Simulation summary

[r²SCAN] trigonal MoTaN2 in No. 143, tin-for-molybdenum substitution (SnMo) (site 2 of 3), substituted fraction x = 1/9: unit cell dimension a = 5.191 Å, c lattice constant = 5.817 Å, mean distance between the dopant and its 6 nearest neighbours = 2.253 Å, volume change per atom = 1.827 %
[r²SCAN] Rh3Al in P63/mmc, Ga substituting for Al, 1 in 6: unit cell dimension a = 5.407 Å, c lattice constant = 4.335 Å, mean distance between the dopant and its 12 nearest neighbours = 2.690 Å, volume change per atom = 0.140 %
[r²SCAN] trigonal ZrHf2CN2 in No. 156: unit cell dimension a = 3.248 Å, c lattice constant = 7.945 Å
[GGA-PBEsol] GeSi5 in Imm2, As substituting for Si (next to 4 Si), 10% As: unit cell dimension a = 3.888 Å, unit cell dimension b = 11.57 Å, c lattice constant = 5.506 Å, mean distance between the dopant and its 4 nearest neighbours = 2.432 Å, volume change per atom = 0.424 %
[PBE+D3(BJ)] skippenite (Bi2Se2Te) in R-3m, Sn substituting for Bi, 1 in 14: unit cell dimension a = 4.221 Å, c lattice constant = 29.04 Å, mean distance between the dopant and its 6 nearest neighbours = 3.001 Å, volume change per atom = -0.882 %
[r²SCAN] ZrTa4C5 in C2/m, Mo substituting for Ta (site 2 of 2), 1 in 12: unit cell dimension a = 10.56 Å, unit cell dimension b = 3.179 Å, c lattice constant = 7.804 Å, mean distance between the dopant and its 6 nearest neighbours = 2.272 Å, volume change per atom = -0.281 %
[GGA-PBEsol] orthorhombic TaTiSi4 in No. 22, arsenic-for-silicon substitution (AsSi) (14-fold site), substituted fraction x = 1/24: unit cell dimension a = 4.775 Å, unit cell dimension b = 8.271 Å, c lattice constant = 8.586 Å, mean distance between the dopant and its 14 nearest neighbours = 2.852 Å, volume change per atom = 0.484 %
[PBE+D3(BJ)] monoclinic CdSbSe3 in No. 12: unit cell dimension a = 6.766 Å, unit cell dimension b = 11.73 Å, c lattice constant = 7.219 Å, density ρ = 5.753 g/cm^3, average nearest-neighbour interatomic distance = 2.575 Å, interaxial angle β in the conventional cell = 108.4 degrees
[GGA-PBEsol] monoclinic AlGaO3 in No. 12, silicon-for-gallium substitution (SiGa), x_Si = 16.7%: unit cell dimension a = 12.09 Å, unit cell dimension b = 2.961 Å, c lattice constant = 5.733 Å, mean distance between the dopant and its 4 nearest neighbours = 1.666 Å, volume change per atom = 0.629 %
[PBE+D3(BJ)] trigonal ordered In0.75Ga0.25Se in No. 156: unit cell dimension a = 3.960 Å, c lattice constant = 16.70 Å
[GGA-PBEsol] β-Si3N4, carbon-for-nitrogen substitution (CN) (site 1 of 2), substituted fraction x = 1/16: unit cell dimension a = 7.690 Å, c lattice constant = 2.906 Å, mean distance between the dopant and its 3 nearest neighbours = 1.815 Å, volume change per atom = 1.436 %
[GGA-PBEsol] SiGe5N8 in Pm, O substituting for N (site 4 of 8), 1 in 16: unit cell dimension a = 8.036 Å, unit cell dimension b = 3.084 Å, c lattice constant = 8.053 Å, mean distance between the dopant and its 3 nearest neighbours = 1.913 Å, volume change per atom = 1.531 %
[GGA-PBE] ordered AlTe0.5Se0.5, arsenic-for-tellurium substitution (AsTe) in a sheet, substituted fraction x = 1/9: unit cell dimension a = 3.949 Å, vertical distance between the top and bottom atoms = 5.036 Å, mean distance between the dopant and its 3 nearest neighbours = 2.421 Å, relative change in area per atom = -0.132 %
[PBE+D3(BJ)] AlBNP in P-6m2, Ti substituting for Al, under +1.5% of biaxial strain in the (0001) plane (on the ordered crystal's own axes), 25% Ti: unit cell dimension a = 3.208 Å, c lattice constant = 6.113 Å, mean distance between the dopant and its 3 nearest neighbours = 1.899 Å, volume change per atom = -5.182 %
[GGA-PBEsol] Si3As4 in P31c, Al substituting for Si (site 2 of 2), 1 in 12: unit cell dimension a = 10.13 Å, c lattice constant = 7.159 Å, mean distance between the dopant and its 4 nearest neighbours = 2.470 Å, volume change per atom = 0.344 %
[PBE+D3(BJ)] monoclinic HfI4 in No. 13: unit cell dimension a = 7.155 Å, unit cell dimension b = 8.345 Å, c lattice constant = 6.994 Å, density ρ = 5.750 g/cm^3, average nearest-neighbour interatomic distance = 2.761 Å, interaxial angle β in the conventional cell = 108.4 degrees [experiment: HfI4 (C2/c): density 5.6 g/cm³]
[GGA-PBE] FeMo2, thin film exposing the (001) face, approximately 13 Å thick, {110} in cubic notation: unit cell dimension a = 3.147 Å, unit cell dimension b = 4.274 Å, average nearest-neighbour interatomic distance = 2.585 Å, vertical distance between the top and bottom atoms = 10.53 Å
[GGA-PBEsol] orthorhombic NbTiHfN3 in No. 44: unit cell dimension a = 3.082 Å, unit cell dimension b = 4.362 Å, c lattice constant = 9.334 Å, density ρ = 9.564 g/cm^3, average nearest-neighbour interatomic distance = 2.156 Å, minimum atomic pair distance r_min = 2.117 Å
[LDA] orthorhombic ordered Sc0.75In0.25N in No. 47: unit cell dimension a = 3.173 Å, unit cell dimension b = 4.482 Å, c lattice constant = 6.308 Å
[GGA-PBEsol] filled skutterudite Fe4LaSb12, cobalt-for-iron substitution (CoFe), x_Co = 25%: unit cell dimension a = 9.043 Å, mean distance between the dopant and its 6 nearest neighbours = 2.525 Å, volume change per atom = -0.344 %
[GGA-PBE] orthorhombic Ti2N2O in No. 36: unit cell dimension a = 10.08 Å, unit cell dimension b = 6.052 Å, c lattice constant = 5.463 Å
[PBE+D3(BJ)] W4S3Se5 in Pm: unit cell dimension a = 5.596 Å, unit cell dimension b = 3.232 Å, c lattice constant = 12.55 Å
[PBE+D3(BJ)] monoclinic In4TeSeS2 in No. 8: unit cell dimension a = 17.02 Å, unit cell dimension b = 4.032 Å, c lattice constant = 6.961 Å, density ρ = 5.135 g/cm^3, average nearest-neighbour interatomic distance = 2.596 Å, interaxial angle β in the conventional cell = 98.84 degrees
[GGA-PBEsol] pyrite-type NiS2 in Pa-3, Pt substituting for Ni, 1 in 8: unit cell dimension a = 5.562 Å, mean distance between the dopant and its 6 nearest neighbours = 2.410 Å, volume change per atom = 2.286 %